Calculated properties

gas-phase dissociative electron attachment e⁻ + BH(NEtMe) → BH⁻ + NEtMe | B2GP-PLYP-D3(BJ)//ωB97X-D3(BJ) (remark: not checked against measurements) | thermochemical threshold at 0 K: 4.56 eV